Crystal	System	Method	Mean Sn-S bond length [Å]	Mean Sn-C bond length [Å]	Shortest intermolecular S-H contact [Å]	Shortest intermolecular H-H contact [Å]	Shortest intermolecular C-H contact [Å]
solid Sn(C9H16NS2)2(C4H9)2 (C9H16NS2 has SMILES CCN(C(=S)[S-])C1CCCCC1, C4H9 has SMILES [CH2-]CCC)	molecular solid with P-1 symmetry, 2-formula-unit primitive cell, idealized ordered version of a disordered crystal	rev-vdW-DF2	2.591	2.170	2.77	2.18	2.76